Computed values

Co₂NiB in I-4 was studied in PET-OMat-S (machine-learned potential), where its lowest zone-center optical phonon frequency (negative if imaginary) equals 69.80 cm-1.

A nanosheet of Hf₂SnSe₆ in P-31m (3 monolayers) was studied in TASK, where its electron affinity (EA) equals 5.4 eV.

Germanium replacing indium in Ti₃In in Pm-3m (sublattice concentration 1/8) was studied in PBEsol, where its DOS within ~0.4 eV of E_F equals 1.287 states/eV per atom.

Within LDA, TaReSi in P-62m is found to have a DOS within ~0.2 eV of E_F of 0.680 states/eV per atom.

Within PBEsol, Ta substituting for Nb in Zr3NbC2N2 in R-3m (1 in 4) is found to have a DOS within ~0.4 eV of E_F of 0.305 states/eV per atom.

Silicon replacing nitrogen (next to 3 Mg and 2 Ta) in Mg₂TaN₃ in C2/c (sublattice concentration 1/24) was studied in r2SCAN, where its net magnetic moment of the simulation cell (spin only) equals 1 μB and its maximum local spin moment equals 0.103 μB.

Within BEEF-vdW, Ba₂Ag₂Cu₂Se₃S in Cm is found to have a formation energy per atom of -0.9 eV/atom.

Copper replacing manganese (12-fold site) in Mn₂₃C₆ in Fm-3m (sublattice concentration 1/23) was studied in r2SCAN (remark: doubtful), where its DOS within ~0.4 eV of E_F equals 0.731 states/eV per atom, its spin polarisation near the Fermi level equals 18.94 %, its net magnetic moment of the simulation cell (spin only) equals 22.05 μB and its maximum local spin moment equals 3.479 μB.

Na substituting for Sn in NiAs-type PtSn in P63/mmc (1 in 16) was studied in HSE06, where its DOS within ~0.4 eV of E_F equals 0.292 states/eV per atom.

Within HSE06, V5Cu in Cmmm is found to have a calculated E_g of 0.0 eV.

Copper replacing germanium (site 3 of 3) in CaGe₂O₅ in P-1 (sublattice concentration 1/8) was studied in HSE06, where its calculated largest eigenvalue gap in the neighborhood of the Fermi level equals 2.159 eV, its calculated electronic gap between occupied and empty levels equals 1.616 eV, its net magnetic moment of the simulation cell (spin only) equals 3 μB and its maximum local spin moment equals 1.010 μB.

the (11-20) CaPdSeO₆ surface in P312 (film 10.0 angstroms in thickness) was studied in HSE06, where its IP equals 7.4 eV.

Within PBEsol, Co substituting for Si in stannite Cu2ZnSiTe4 in I-42m (1 in 4) (remark: doubtful: the moment doesn't fit the electron count, so bands are partly filled on this k-mesh) is found to have a net magnetic moment of the simulation cell (spin only) of 2.111 μB and a maximum local spin moment of 1.483 μB.

A neutral magnesium vacancy defect (next to 1 Ir, 3 Mg and 3 Pd) in Mg₆IrPd₂ in P-3m1 (periodic cell with 36 atoms) was studied in rev-vdW-DF2, where its DOS within ~0.4 eV of E_F equals 0.385 states/eV per atom.

A neutral indium vacancy defect (6-fold site) in BaIn₄Sb₂ in C2/m (28-atom host supercell, chemical potentials taken from the elemental phases) was studied in HSE06 (remark: doubtful: it includes the strain energy of another functional's geometry), where its E_f equals 0.4 eV.

Within PBEsol, NiIn2Te4 in I-4 is found to have a DOS within ~0.4 eV of E_F of 0.669 states/eV per atom.

Within LDA, ScMnAlS4 in Imma is found to have a maximum local spin moment of 4.307 μB.

Within PET-OMat-S (machine-learned potential), La₂YMn₄Sn₄ in Immm (remark: not the ground state) is found to have a bulk modulus B of 57 GPa.

Within HSE06, magnesium replacing calcium in SrCaSi₄ in I-4m2 (sublattice concentration 1/5) is found to have a ΔE_sub of 2.0 eV.

A neutral Bi vacancy in Hf6SiBi2 in P31m (27-atom cell, from the pure elements) was studied in PET-MAD-S 1.6 (machine-learned potential), where its E_f equals 3.1 eV.

Within r²SCAN+rVV10, I substituting for Te (next to 3 Mo) in MoVS3Te in P3m1 (16.7% I) is found to have a DOS within ~0.4 eV of E_F of 0.318 states/eV per atom, a spin polarisation near the Fermi level of -13.66 %, a net magnetic moment of the simulation cell (spin only) of 5.749 μB and a maximum local spin moment of 1.195 μB.

Within HSE06, a neutral bromine vacancy defect in Na₄BrI₃ in Pm-3m (32-atom host supercell, chemical potentials taken from the elemental phases) (remark: doubtful: it includes the strain energy of another functional's geometry) is found to have an E_f of 4.2 eV.

Within HSE06, the (100) Rb₄OBr₂ surface in I4/mmm (film 8.1 angstroms in thickness) is found to have an IP of 3.0 eV.

LaIr₂Ga₂ in P4/nmm was studied in r2SCAN, where its DOS within ~0.4 eV of E_F equals 0.477 states/eV per atom.